AuRhS$_{2}$ (gold rhodium sulfide) [P6$_{3}$/mmc, #194] by N12 -> hole mass (harmonic mean over directions) 0.939 m_e, shear modulus (Hill average) 35.11 GPa, Young's modulus (Hill average) 95.69 GPa, elastic constant C11 148.5 GPa, elastic constant C12 65.08 GPa
Ga$_{2}$ZrO$_{5}$ (gallium zirconium oxide) [Cmcm, #63] by DFT (r2SCAN) -> hole mass (harmonic mean over directions) 1.516 m_e, median energy of the optical transitions 9.425 eV